Simulation summary

[HSE06 on r2SCAN geometries] amorphous oxide with a metal composition of In:Ga:Zn = 10:1:1, O atom (bonded to 3 In and 1 Zn; 3.40 Å from the defect) at an O vacancy holding one H (charge +1; as H on metal; the missing O was bonded to 3 In and 1 Zn; nearest metals In at 2.2 Å, In at 2.3 Å, Zn at 2.7 Å, In at 2.7 Å and Zn at 3.6 Å) (remark: such values missed their lab check; a learned potential made the glass): quadrupole coupling C_Q of ¹⁷O = 2.41 MHz
[HSE06 on r2SCAN geometries] amorphous oxide with a metal composition of In:Ga:Zn = 1:4:1, O atom (bonded to 2 Ga and 1 Zn at 1.80 to 2.19 Å), defect-free quenched configuration #4 (remark: such values missed their lab check; a learned potential made the glass): quadrupole coupling C_Q of ¹⁷O = 6.48 MHz
[HSE06 on r2SCAN geometries] amorphous In-Ga oxide (In:Ga = 2:1), O atom (bonded to 1 In and 2 Ga; 3.32 Å from the defect) at interstitial H (charge -1; as a hydroxyl; nearest metals In at 2.4 Å, In at 2.5 Å, In at 2.5 Å, In at 2.9 Å and Ga at 3.2 Å) (remark: such values missed their lab check; a learned potential made the glass; it may ionize in a larger cell; metals trap two of the electrons, and in HSE06 such forms are almost never as stable as charge +1; includes a lasting rearrangement of the glass): quadrupole coupling C_Q of ¹⁷O = 5.82 MHz
[r2SCAN] amorphous InZnO_x (In/Zn = 1/5), O atom (neighbours Zn at 1.86 Å (which has 3 O), Zn at 1.95 Å (4 O), Zn at 2.14 Å (4 O), In at 2.17 Å (5 O); 2.46 Å from the defect) at an O vacancy (charge +2; the missing O was bonded to 1 In and 3 Zn; nearest metals Zn at 2.0 Å, Zn at 2.2 Å, Zn at 2.5 Å, In at 2.6 Å and In at 3.3 Å) (remark: such values missed their lab check; a learned potential made the glass): quadrupole coupling C_Q of ¹⁷O = 3.07 MHz, field-gradient asymmetry η = 0.32
[HSE06 on r2SCAN geometries] amorphous GaZnO_x (Ga/Zn = 2/1), O atom (bonded to 2 Ga and 1 Zn; 2.79 Å from the defect) at an O vacancy holding one H (charge +1; as H on metal; the missing O was bonded to 2 Ga and 1 Zn; nearest metals Ga at 1.9 Å, Zn at 2.0 Å, Ga at 2.5 Å, Ga at 2.5 Å and Zn at 3.5 Å) (remark: such values missed their lab check; a learned potential made the glass; includes a lasting rearrangement of the glass): quadrupole coupling C_Q of ¹⁷O = 6.19 MHz
[HSE06 on r2SCAN geometries] amorphous Ga-Zn oxide (Ga:Zn = 1:2), O atom (bonded to 1 Ga and 2 Zn; 2.88 Å from the defect) at an O vacancy with one H 2.1 Å away (charge +1; as H on metal; the missing O was bonded to 3 Ga; the metals nearest to the vacant site are Ga at 1.9 Å, Ga at 2.2 Å, Ga at 2.4 Å, Zn at 2.6 Å and Zn at 2.7 Å) (remark: such values missed their lab check; a learned potential made the glass): quadrupole coupling C_Q of ¹⁷O = 4.87 MHz
[HSE06 on r2SCAN geometries] amorphous oxide with a metal composition of In:Ga:Zn = 1:1:4, O atom (bonded to 4 Zn; 2.80 Å from the defect) at an O vacancy holding one H (charge +1; as H on metal; the missing O was bonded to 1 In, 1 Ga and 2 Zn; nearest metals Ga at 1.8 Å, Zn at 2.0 Å, In at 2.5 Å, Zn at 2.6 Å and Ga at 3.2 Å) (remark: such values missed their lab check; a learned potential made the glass): quadrupole coupling C_Q of ¹⁷O = 3.14 MHz
[HSE06 on r2SCAN geometries] amorphous In-Ga oxide (In:Ga = 1:5), O atom (bonded to 4 Ga; 2.67 Å from the defect) at interstitial H (charge +1; as a hydroxyl; nearest metals Ga at 2.3 Å, Ga at 2.6 Å, Ga at 2.8 Å, Ga at 2.8 Å and Ga at 2.8 Å) (remark: such values missed their lab check; a learned potential made the glass): quadrupole coupling C_Q of ¹⁷O = 2.30 MHz
[HSE06 on r2SCAN geometries] amorphous oxide with a metal composition of In:Ga:Zn = 2:3:1, O atom (bonded to 1 In and 2 Ga; 2.85 Å from the defect) at an O vacancy with one H 2.5 Å away (charge -1; as H on metal; the missing O was bonded to 2 Ga and 1 Zn; the metals nearest to the vacant site are Ga at 1.4 Å, Zn at 1.6 Å, Ga at 2.9 Å, Ga at 3.4 Å and Zn at 3.4 Å) (remark: such values missed their lab check; a learned potential made the glass; metals trap two of the electrons, and in HSE06 such forms are almost never as stable as charge +1): quadrupole coupling C_Q of ¹⁷O = 3.92 MHz
[r2SCAN] amorphous In-Ga-Zn oxide (In:Ga:Zn = 1:3:6), O atom (bonded to 1 In, 2 Ga and 1 Zn; 3.20 Å from the defect) at an O vacancy holding one H (charge -1; as H on metal; the missing O was bonded to 2 Ga and 2 Zn; nearest metals Zn at 1.8 Å, Zn at 2.2 Å, Ga at 2.7 Å, Ga at 3.1 Å and Ga at 3.4 Å) (remark: such values missed their lab check; a learned potential made the glass; it may ionize in a larger cell; metals trap two of the electrons, and in HSE06 such forms are almost never as stable as charge +1): quadrupole coupling C_Q of ¹⁷O = -2.26 MHz, field-gradient asymmetry η = 0.53
[LAK on r2SCAN geometries] amorphous Ga-Zn oxide (Ga:Zn = 5:1), O atom (bonded to 2 Ga and 1 Zn; 3.92 Å from the defect) at interstitial H (charge +1; as a hydroxyl; nearest metals Ga at 2.3 Å, Ga at 2.5 Å, Zn at 2.6 Å, Ga at 2.6 Å and Zn at 3.1 Å) (remark: such values missed their lab check; a learned potential made the glass): quadrupole coupling C_Q of ¹⁷O = 4.80 MHz
[r2SCAN] glassy In2O3, O atom (bonded to 4 In at 2.10 to 2.31 Å), defect-free quenched configuration #6 (remark: such values missed their lab check; a learned potential made the glass): quadrupole coupling C_Q of ¹⁷O = 2.07 MHz, field-gradient asymmetry η = 0.52
[r2SCAN] amorphous Ga2O3, O atom (bonded to 3 Ga at 1.79 to 1.93 Å), defect-free, quenched sample 7 (remark: such values missed their lab check; a learned potential made the glass; the sign means little, as η is near 1): quadrupole coupling C_Q of ¹⁷O = -4.60 MHz, field-gradient asymmetry η = 0.96
[r2SCAN] amorphous InGaZnO4 (cooled at 270 K/ps), O atom (bonded to 3 Zn; to 1 In and 3 Zn without the defect; 2.92 Å from the defect) at an O vacancy with one H 3.5 Å away (charge -1; as H on metal; the missing O was bonded to 1 In and 3 Zn; the metals nearest to the vacant site are In at 1.6 Å, In at 1.8 Å, Zn at 2.0 Å, Zn at 3.6 Å and In at 3.9 Å) (remark: such values missed their lab check; a learned potential made the glass; metals trap two of the electrons, and in HSE06 such forms are almost never as stable as charge +1; includes a lasting rearrangement of the glass): quadrupole coupling C_Q of ¹⁷O = 4.71 MHz, field-gradient asymmetry η = 0.65
[HSE06 on r2SCAN geometries] amorphous InZnO_x (In/Zn = 2/1), O atom (bonded to 1 In and 2 Zn at 1.88 to 2.05 Å), defect-free quenched configuration #8 (remark: such values missed their lab check; a learned potential made the glass): quadrupole coupling C_Q of ¹⁷O = 4.97 MHz
[HSE06 on r2SCAN geometries] amorphous oxide with a metal composition of In:Ga:Zn = 2:1:3, O atom (neighbours Zn at 1.91 Å (which has 4 O), In at 2.06 Å (5 O), In at 2.14 Å (4 O); 3.15 Å from the defect) at an O vacancy (charge 0; the missing O was bonded to 1 In and 3 Zn; nearest metals In at 1.4 Å, Zn at 1.9 Å, Zn at 2.0 Å, Zn at 2.2 Å and Zn at 3.2 Å) (remark: such values missed their lab check; a learned potential made the glass): quadrupole coupling C_Q of ¹⁷O = 5.11 MHz, field-gradient asymmetry η = 0.40
[HSE06 on r2SCAN geometries] amorphous oxide with a metal composition of In:Ga:Zn = 4:1:1, O atom (bonded to 3 In and 1 Zn; 3.79 Å from the defect) at an O vacancy with one H 3.6 Å away (charge -1; as H on metal; the missing O was bonded to 2 In, 1 Ga and 1 Zn; the metals nearest to the vacant site are Zn at 1.8 Å, In at 1.8 Å, Zn at 2.5 Å, In at 2.7 Å and In at 3.5 Å) (remark: such values missed their lab check; a learned potential made the glass; it may ionize in a larger cell; metals trap two of the electrons, and in HSE06 such forms are almost never as stable as charge +1; the sign means little, as η is near 1): quadrupole coupling C_Q of ¹⁷O = 3.06 MHz
[r2SCAN] amorphous GaZnO_x (Ga/Zn = 1/5), O atom (bonded to 4 Zn; 2.67 Å from the defect) at an O vacancy holding one H (charge -1; as H on metal; the missing O was bonded to 1 Ga and 3 Zn; nearest metals Ga at 1.6 Å, Zn at 1.8 Å, Zn at 2.1 Å, Zn at 2.7 Å and Ga at 3.2 Å) (remark: such values missed their lab check; a learned potential made the glass; metals trap two of the electrons, and in HSE06 such forms are almost never as stable as charge +1): quadrupole coupling C_Q of ¹⁷O = -2.96 MHz, field-gradient asymmetry η = 0.88
[r2SCAN] amorphous In-Ga-Zn oxide (In:Ga:Zn = 3:1:1), O atom (bonded to 2 In and 1 Ga; to 3 In and 1 Ga without the defect; 2.59 Å from the defect) at an O vacancy with one H 3.6 Å away (charge -1; as H on metal; the missing O was bonded to 3 In; the metals nearest to the vacant site are Ga at 1.7 Å, In at 1.7 Å, In at 2.3 Å, In at 3.1 Å and In at 3.1 Å) (remark: such values missed their lab check; a learned potential made the glass; it may ionize in a larger cell; metals trap two of the electrons, and in HSE06 such forms are almost never as stable as charge +1): quadrupole coupling C_Q of ¹⁷O = 4.80 MHz, field-gradient asymmetry η = 0.32
[HSE06 on r2SCAN geometries] amorphous In-Ga-Zn oxide (In:Ga:Zn = 1:1:2), O atom (bonded to 1 In and 2 Ga; 3.51 Å from the defect) at an O vacancy (charge +2; the missing O was bonded to 1 Ga and 2 Zn; nearest metals Zn at 2.4 Å, Zn at 2.5 Å, Ga at 3.0 Å, Zn at 3.1 Å and Ga at 3.3 Å) (remark: such values missed their lab check; a learned potential made the glass): quadrupole coupling C_Q of ¹⁷O = 5.75 MHz
[LAK on r2SCAN geometries] amorphous InZnO_x (In/Zn = 5/1), O atom (bonded to 4 In; 3.14 Å from the defect) at an O vacancy holding two H (charge 0; as two H on metals; the missing O was bonded to 3 In; nearest metals In at 1.8 Å, In at 2.2 Å, In at 2.3 Å, In at 3.1 Å and In at 3.3 Å) (remark: such values missed their lab check; a learned potential made the glass; includes a lasting rearrangement of the glass): quadrupole coupling C_Q of ¹⁷O = -2.27 MHz
[r2SCAN] amorphous Ga-Zn oxide (Ga:Zn = 1:1), O atom (bonded to 4 Zn; 2.62 Å from the defect) at interstitial H (charge -1; as H on metal; nearest metals Zn at 1.7 Å, Zn at 1.8 Å, Zn at 2.3 Å, Zn at 2.4 Å and Zn at 2.7 Å) (remark: such values missed their lab check; a learned potential made the glass; usually not the lowest form at this charge; includes a lasting rearrangement of the glass): quadrupole coupling C_Q of ¹⁷O = -1.28 MHz, field-gradient asymmetry η = 0.79
[r2SCAN] amorphous InGaO_x (In/Ga = 1/2), O atom (bonded to 1 In and 2 Ga; to 2 In and 2 Ga without the defect; 3.26 Å from the defect) at interstitial H (charge -1; as a hydroxyl; nearest metals Ga at 2.5 Å, In at 2.6 Å, Ga at 2.8 Å, In at 2.9 Å and Ga at 2.9 Å) (remark: such values missed their lab check; a learned potential made the glass; metals trap two of the electrons, and in HSE06 such forms are almost never as stable as charge +1; includes a lasting rearrangement of the glass): quadrupole coupling C_Q of ¹⁷O = 4.11 MHz, field-gradient asymmetry η = 0.63
[r2SCAN] amorphous In-Ga oxide (In:Ga = 1:1), O atom (bonded to 2 In and 1 Ga at 1.91 to 2.13 Å), defect-free, quenched sample 6 (remark: such values missed their lab check; a learned potential made the glass): quadrupole coupling C_Q of ¹⁷O = 4.79 MHz, field-gradient asymmetry η = 0.70
[LAK on r2SCAN geometries] amorphous oxide with a metal composition of In:Ga:Zn = 1:2:1, O atom (neighbours Ga at 1.88 Å (which has 4 O), Ga at 1.99 Å (4 O), Zn at 2.11 Å (4 O), Ga at 2.12 Å (4 O); 3.59 Å from the defect) at interstitial H (charge -1; as H on metal; nearest metals Ga at 1.6 Å, In at 2.1 Å, Zn at 2.9 Å, Zn at 3.4 Å and Zn at 3.4 Å) (remark: such values missed their lab check; a learned potential made the glass; usually not the lowest form at this charge; includes a lasting rearrangement of the glass): quadrupole coupling C_Q of ¹⁷O = 2.47 MHz, field-gradient asymmetry η = 0.62
[LAK on r2SCAN geometries] amorphous InZnO_x (In/Zn = 1/3), O atom (bonded to 4 Zn; 2.98 Å from the defect) at two interstitial H from a split H2 (charge 0; as one H on metal and a hydroxyl; the metals nearest to either H are Zn at 1.6 Å, Zn at 1.7 Å, Zn at 2.5 Å, Zn at 2.5 Å and In at 2.7 Å) (remark: such values missed their lab check; a learned potential made the glass; includes a lasting rearrangement of the glass): quadrupole coupling C_Q of ¹⁷O = -2.09 MHz
[r2SCAN] amorphous oxide with a metal composition of In:Ga:Zn = 3:1:2, O atom (bonded to 1 In, 1 Ga and 1 Zn; 2.73 Å from the defect) at an O vacancy with one H 2.1 Å away (charge -1; as H on metal; the missing O was bonded to 3 In; the metals nearest to the vacant site are In at 1.8 Å, In at 2.1 Å, In at 2.5 Å, In at 3.7 Å and In at 3.7 Å) (remark: such values missed their lab check; a learned potential made the glass; the structure isn't a minimum in HSE06; it may ionize in a larger cell; metals trap two of the electrons, and in HSE06 such forms are almost never as stable as charge +1; the sign means little, as η is near 1): quadrupole coupling C_Q of ¹⁷O = 4.50 MHz, field-gradient asymmetry η = 0.93
[HSE06 on r2SCAN geometries] amorphous In-Ga-Zn oxide (In:Ga:Zn = 2:1:2), O atom (bonded to 1 In and 3 Zn at 1.98 to 2.46 Å), defect-free, quenched sample 7 (remark: such values missed their lab check; a learned potential made the glass): quadrupole coupling C_Q of ¹⁷O = 4.31 MHz
[LAK on r2SCAN geometries] amorphous In-Ga-Zn oxide (In:Ga:Zn = 3:2:1), O atom (bonded to 3 In and 1 Ga; 3.55 Å from the defect) at an O vacancy with two H 2.1 and 4.1 Å away (charge +2; as one H on metal and a hydroxyl; the missing O was bonded to 1 In and 2 Ga; the metals nearest to the vacant site are Ga at 2.4 Å, In at 2.5 Å, Ga at 2.6 Å, In at 3.2 Å and In at 3.3 Å) (remark: such values missed their lab check; a learned potential made the glass): quadrupole coupling C_Q of ¹⁷O = 2.80 MHz
[LAK on r2SCAN geometries] amorphous InZnO_x (In/Zn = 1/2), O atom (bonded to 2 In and 2 Zn; 2.47 Å from the defect) at an O vacancy holding one H (charge -1; as H on metal; the missing O was bonded to 2 In and 2 Zn; nearest metals Zn at 1.9 Å, In at 2.1 Å, Zn at 2.4 Å, In at 2.5 Å and Zn at 2.9 Å) (remark: such values missed their lab check; a learned potential made the glass; it may ionize in a larger cell; metals trap two of the electrons, and in HSE06 such forms are almost never as stable as charge +1; includes a lasting rearrangement of the glass): quadrupole coupling C_Q of ¹⁷O = -1.27 MHz
[HSE06 on r2SCAN geometries] amorphous In-Ga-Zn oxide (In:Ga:Zn = 5:1:3), O atom (bonded to 2 In and 1 Zn; 3.08 Å from the defect) at an O vacancy (charge +2; the missing O was bonded to 2 In and 2 Zn; nearest metals Zn at 2.4 Å, In at 2.6 Å, Zn at 2.6 Å, In at 2.7 Å and In at 3.3 Å) (remark: such values missed their lab check; a learned potential made the glass; includes a lasting rearrangement of the glass): quadrupole coupling C_Q of ¹⁷O = 5.29 MHz